DFT results

* NaHgGaBr4 [C2/m]: r2SCAN+rVV10 principal EFG component Vzz at the Hg site -2.33 ×10²¹ V/m², η of the EFG at Hg 0.20
* CrRh₄Pt₄ [I4/mmm]: r2SCAN meta-GGA principal EFG component Vzz at the Pt site -1.65 ×10²¹ V/m², η of the EFG at Pt 0.97
* PdPtAuIn [Pmmm]: r2SCAN meta-GGA principal EFG component Vzz at the Au site -15.5 ×10²¹ V/m², η of the EFG at Au 0.46, abs(CQ) for Au 205 MHz, Au NQR frequency ν_NQR (highest line) 106 MHz
* HgIn₂NpI₆ [R3]: r2SCAN+U principal EFG component Vzz at the Hg site -0.48 ×10²¹ V/m², η of the EFG at Hg 0.00, abs(CQ) for Hg 4.51 MHz, Hg NQR frequency ν_NQR (highest line) 2.25 MHz
* IrBr₃Cl [Cc]: r2SCAN+rVV10 principal EFG component Vzz at the Ir site -13.9 ×10²¹ V/m², η of the EFG at Ir 0.26, abs(CQ) for Ir 275 MHz, Ir NQR frequency ν_NQR (highest line) 139 MHz
* Ir₂CuGa₂ [P4/mbm]: r2SCAN meta-GGA principal EFG component Vzz at the Ir site -13.7 ×10²¹ V/m², η of the EFG at Ir 0.84, abs(CQ) for Ir 271 MHz, Ir NQR frequency ν_NQR (highest line) 150 MHz
* LaHg₂ [P6/mmm]: r2SCAN meta-GGA principal EFG component Vzz at the Hg site 30.9 ×10²¹ V/m², η of the EFG at Hg 0.00
* CsAgIrF6 [C2]: r2SCAN meta-GGA principal EFG component Vzz at the Ir site -42.8 ×10²¹ V/m², η of the EFG at Ir 0.03, abs(CQ) for Ir 844 MHz, Ir NQR frequency ν_NQR (highest line) 422 MHz
* Ti₅Pd₄Pt [P4/mmm]: r2SCAN meta-GGA principal EFG component Vzz at the Pt site -7.23 ×10²¹ V/m², η of the EFG at Pt 0.00
* Sr₇YbIr₂O₁₂ [R32]: r2SCAN meta-GGA principal EFG component Vzz at the Ir site -2.19 ×10²¹ V/m², η of the EFG at Ir 0.00, abs(CQ) for Ir 43.3 MHz, Ir NQR frequency ν_NQR (highest line) 21.7 MHz
* LaMg4Ir2 [P42/mnm]: r2SCAN meta-GGA principal EFG component Vzz at the Ir site -22.6 ×10²¹ V/m², η of the EFG at Ir 0.12, abs(CQ) for Ir 445 MHz, Ir NQR frequency ν_NQR (highest line) 223 MHz
* BaAu₂ZnGa [I4̄m2]: r2SCAN meta-GGA principal EFG component Vzz at the Au site 10.4 ×10²¹ V/m², η of the EFG at Au 0.17
* IrPdZn₅ [P4/mmm]: r2SCAN meta-GGA principal EFG component Vzz at the Ir site 0.53 ×10²¹ V/m², η of the EFG at Ir 0.00, abs(CQ) for Ir 10.4 MHz, Ir NQR frequency ν_NQR (highest line) 5.18 MHz
* Co₃Pt [Pmmm]: r2SCAN meta-GGA principal EFG component Vzz at the Pt site 12.9 ×10²¹ V/m², η of the EFG at Pt 0.78
* LaAuSi₃ [P2/m]: r2SCAN meta-GGA principal EFG component Vzz at the Au site -14.7 ×10²¹ V/m², η of the EFG at Au 0.21
* Au₆Zn₁₂Ga [R3̄]: r2SCAN meta-GGA principal EFG component Vzz at the Au site 10.9 ×10²¹ V/m², η of the EFG at Au 0.52, abs(CQ) for Au 145 MHz, Au NQR frequency ν_NQR (highest line) 75.5 MHz
* LuOsB₄ [Pbam]: r2SCAN meta-GGA principal EFG component Vzz at the Os site 6.36 ×10²¹ V/m², η of the EFG at Os 0.63
* RbHgUCl₆ [P3̄1c]: r2SCAN+rVV10 principal EFG component Vzz at the Hg site 2.86 ×10²¹ V/m², η of the EFG at Hg 0.01
* CaYAuS3 [Cmcm]: r2SCAN meta-GGA principal EFG component Vzz at the Au site 14.7 ×10²¹ V/m², η of the EFG at Au 0.78, abs(CQ) for Au 195 MHz, Au NQR frequency ν_NQR (highest line) 107 MHz
* Rb₂HgPaCl₆ [R3]: r2SCAN+rVV10 principal EFG component Vzz at the Hg site 1.95 ×10²¹ V/m², η of the EFG at Hg 0.00, abs(CQ) for Hg 18.3 MHz, Hg NQR frequency ν_NQR (highest line) 9.14 MHz
* Ca₂IrAuC [P4/mmm]: r2SCAN meta-GGA principal EFG component Vzz at the Ir site -92.8 ×10²¹ V/m², η of the EFG at Ir 0.00
* HfRhIrPt [Pmmm]: r2SCAN meta-GGA principal EFG component Vzz at the Hf site 3.61 ×10²¹ V/m², η of the EFG at Hf 0.56, abs(CQ) for Hf 294 MHz, Hf NQR frequency ν_NQR (highest line) 60.9 MHz, principal EFG component Vzz at the Rh site 2.23 ×10²¹ V/m²
* ZrOsAs [P6̄2m]: r2SCAN meta-GGA principal EFG component Vzz at the Os site 1.44 ×10²¹ V/m², η of the EFG at Os 0.83
* Ge₅As₂Te₈ [P3̄m1]: r2SCAN+rVV10 principal EFG component Vzz at the As site -1.01 ×10²¹ V/m², abs(CQ) for As 7.60 MHz, As NQR frequency ν_NQR (highest line) 3.80 MHz